| formula | space group | system | theory | remark | result |
|---|---|---|---|---|---|
| Mg₃BN₃ | No. 123 | Cu(Mg) defect (5-fold site), 1/24 substitution | DFT-r2SCAN | doubtful | total spin magnetic moment of the cell 1 μ_B |
| Mg2Si | Fm-3m | neutral Si vacancy, 48-atom cell | DFT-r2SCAN | doubtful: the moment doesn't fit the electron count, so bands are partly filled on this k-mesh | total spin magnetic moment of the cell 1.852 μ_B; highest spin magnetic moment among all atomic sites 0.022 μ_B |
| Y5Ru2O12 | C2/m | Rh substituting for Ru, 1 in 4 | DFT-PBEsol | - | total spin magnetic moment of the cell 7 μ_B; highest spin magnetic moment among all atomic sites 1.434 μ_B |
| Ba₂NbN₃ | No. 15 | V(N)× defect (site 2 of 4), 24-atom simulation cell | r²SCAN+D3(BJ)-ATM | doubtful: the moment doesn't fit the electron count, so bands are partly filled on this k-mesh | total spin magnetic moment of the cell 0.503 μ_B; highest spin magnetic moment among all atomic sites 0.045 μ_B |
| Tl2Au4S3 | Pmmn | Ni substituting for Au (site 2 of 2), 1 in 16 | DFT-PBEsol | - | total spin magnetic moment of the cell 1 μ_B; highest spin magnetic moment among all atomic sites 0.565 μ_B |
| In3Ga3Al2P8 | P-4 | neutral P-on-Ga antisite (site 2 of 2), 32-atom cell | DFT-PBEsol | doubtful | total spin magnetic moment of the cell 0.217 μ_B; highest spin magnetic moment among all atomic sites 0.032 μ_B |
| double perovskite LiLa₂RuO₆ | - | Hᵢ× defect, 40-atom simulation cell | BEEF-vdW | not the ground state | total spin magnetic moment of the cell 11 μ_B; highest spin magnetic moment among all atomic sites 1.885 μ_B |
| FePO₄ | No. 2 | Liᵢ× defect, 36-atom simulation cell | DFT-PBEsol | doubtful | total spin magnetic moment of the cell 0.114 μ_B; highest spin magnetic moment among all atomic sites 3.771 μ_B |
| Cd2SnSiO6 | R3 | Al substituting for Sn, 1 in 4 | AM05 | - | total spin magnetic moment of the cell 0.999 μ_B; highest spin magnetic moment among all atomic sites 0.078 μ_B |
| In₅GaAl₂As₈ | No. 6 | V(Al)× defect (site 1 of 2), 32-atom simulation cell | r²SCAN+D3(BJ)-ATM | doubtful: the moment doesn't fit the electron count, so bands are partly filled on this k-mesh | total spin magnetic moment of the cell 0.857 μ_B; highest spin magnetic moment among all atomic sites 0.220 μ_B |
| SrAg₂SnS₃Se | No. 1 | Sn-site vanadium, 1/4 substitution | r²SCAN+D3(BJ)-ATM | - | total spin magnetic moment of the cell 1.074 μ_B; highest spin magnetic moment among all atomic sites 1.182 μ_B |
| WAlO4 | C2/m | Co substituting for Al, 25% Co | PBEsol+SOC | doubtful | total spin magnetic moment of the cell 0.497 μ_B; highest spin magnetic moment among all atomic sites 0.461 μ_B; largest magnitude of the atomic orbital moment μL 0.030 μ_B |
| RbSO4F | P-1 | P substituting for S, 25% P | DFT-PBEsol | - | total spin magnetic moment of the cell 1 μ_B; highest spin magnetic moment among all atomic sites 0.300 μ_B |
| Zr₂TiS₆ | No. 164 | V(S)× defect (site 2 of 3), 36-atom simulation cell | rVV10 | doubtful: the moment doesn't fit the electron count, so bands are partly filled on this k-mesh | total spin magnetic moment of the cell 1.777 μ_B; highest spin magnetic moment among all atomic sites 0.194 μ_B |
| tetragonal SrTiO₃ | No. 140 | F(O) defect (6-fold site), 4.17% F substitution | DFT-HSE06 | doubtful | total spin magnetic moment of the cell 0.500 μ_B; highest spin magnetic moment among all atomic sites 0.069 μ_B |
| Ba₃Y₄O₉ | No. 146 | Pt(Y) defect (site 2 of 4), 1/8 substitution | DFT-r2SCAN | - | total spin magnetic moment of the cell 1 μ_B; highest spin magnetic moment among all atomic sites 0.467 μ_B |